Task: estimate the GGA-PBE result for a (11-20) slab of PtSeTe [P3m1, No. 156] (9.8 Å film).
Answer: work function 4.70 eV

Task: estimate the revPBE result for Mg5ZnO6 [C2/m, No. 12].
Answer: formation energy -2.38 eV/atom

Task: estimate the PBEsol0 result for HfPtSi [Pnma, No. 62].
Answer: computed gap between filled and empty levels 0.000 eV

Task: estimate the GGA-PBEsol result for a Ca-on-Y substitution (CaY) in scheelite-type YAsO4 [I4_1/a, No. 88] (1 in 4).
Answer: net spin moment of the cell 1 μB and largest spin moment on one atom 0.071 μB

Q: What does LAK give for a neutral Se-on-Pb antisite defect (SePb) (next to 4 Se and 2 Te) in ordered PbSn2Se1.5Te1.5 [P2/m, No. 10] (24-atom cell)?
A: The computed widest gap near the Fermi level is 0.646 eV and the computed gap between filled and empty levels is 0.000 eV.

Q: What does GGA-PBEsol give for a (0001) slab of t-Te (15.9 Å film)?
A: The surface energy is 0.48 J/m2.

Task: estimate the r²SCAN+rVV10 result for a neutral Ga-site vacancy (VGa) in ordered In0.75Ga0.25Se [P3m1, No. 156] (32-atom cell).
Answer: largest spin moment on one atom 0.094 μB

Q: What does GGA-PBE give for ordered Hf0.5Zr0.5O2 [I4_1/a, No. 88]?
A: The computed band gap is 4.28 eV.

Q: What does PBE+D3(BJ) give for a sheet of TaWSe4 [C2/m, No. 12] (3 layers)?
A: The work function is 5.34 eV.

Q: What does GGA-PBE give for a Li-on-Mg substitution (LiMg) in chalcopyrite MgGeP2 (1 in 8) (remark: doubtful: the moment doesn't fit the electron count, so bands are partly filled on this k-mesh)?
A: The net spin moment of the cell is 0.626 μB and the largest spin moment on one atom is 0.044 μB.

Q: What does RPBE give for a neutral Si self-interstitial (Si_i) in GeSiCSn [P3m1, No. 156] (36-atom cell)?
A: The density of states within about 0.4 eV of the Fermi level is 0.142 states/eV per atom.

Q: What does GGA-PBEsol give for the (111) surface of AuCu3-type YIn3 [Pm-3m] (7.9 Å film)?
A: The mean distance to the nearest neighbour is 3.153 Å, the distance between the film's outermost nuclei is 5.521 Å and the shortest distance between two atoms is 3.141 Å.

Task: estimate the GGA-PBEsol result for a (110) slab of ordered PbTe0.25S0.25Se0.5 [P4mm, No. 99] (9.2 Å film).
Answer: surface energy 0.25 J/m2

Task: estimate the PBE+D3(BJ) result for ordered TiS0.25Se1.75 [Pm, No. 6].
Answer: density of states within about 0.4 eV of the Fermi level 0.402 states/eV per atom

Q: What does GGA-PBEsol give for a neutral Nb-site vacancy (VNb) in ordered LiTa0.5Nb0.5O3 [R-3, No. 148] (40-atom cell)?
A: The mean outward shift of the defect site's first shell of neighbours is 0.059 Å and the largest shift of a host atom is 0.187 Å.

Task: estimate the SevenNet-0+D3(BJ) (machine-learned potential) result for β-quartz SiO2.
Answer: formation energy -2.85 eV/atom
Experimentally, SiO2 (α-quartz) has a formation enthalpy of -910.7 kJ/mol (298 K, assessed for consistency with phase equilibria).

Q: What does r²SCAN+rVV10 give for a neutral Ag-site vacancy (VAg) (3-fold site) in Ag5HgSbO6 [P-31c, No. 163] (26-atom cell) (remark: doubtful: the moment doesn't fit the electron count, so bands are partly filled on this k-mesh)?
A: The net spin moment of the cell is 0.739 μB and the largest spin moment on one atom is 0.065 μB.

Task: estimate the PBE0@PBE result for a (110) slab of AlB2P3 [Cmc2_1, No. 36] (5.2 Å film).
Answer: electron affinity 4.02 eV

Q: What does RPBE give for a (110) slab of MnZnPd2 [Pmmm, No. 47] (4.5 Å film)?
A: The density of states within about 0.2 eV of the Fermi level is 0.394 states/eV per atom, the spin polarisation near the Fermi level is -15.50 % and the largest spin moment on one atom is 4.316 μB.

Q: What does GGA-PBEsol give for Cs4SnTe4 [P-43m, No. 215]?
A: The formation energy is -0.81 eV/atom.

Task: estimate the r²SCAN+D3(BJ) result for an As-on-S substitution (AsS) in TaMoS2Se2 [P-6m2, No. 187] (1 in 8).
Answer: substitution energy 2.44 eV

Q: What does GGA-PBEsol give for a neutral C-site vacancy (VC) (next to 6 Zr) in ordered Hf0.5Zr0.5C [R-3m, No. 166] (32-atom cell)?
A: The density of states within about 0.4 eV of the Fermi level is 0.204 states/eV per atom.

Task: estimate the HSE result for c-BN.
Answer: computed widest gap near the Fermi level 5.806 eV and computed gap between filled and empty levels 5.806 eV
When it is measured, the band gap is 6.5 eV (cubic, 300 K).

Task: estimate the r²SCAN result for a neutral Sc-site vacancy (VSc) in ordered Sc0.5In0.5N [P4/mmm, No. 123] (32-atom cell) (remark: doubtful: the moment doesn't fit the electron count, so bands are partly filled on this k-mesh).
Answer: net spin moment of the cell 2.71 μB and largest spin moment on one atom 0.289 μB